First-principles data

* Hf3Zr2N5 in R-3m, ε_[010] = -1.5%, uniaxial: PBE mean transverse strain ε_trans 0.405 %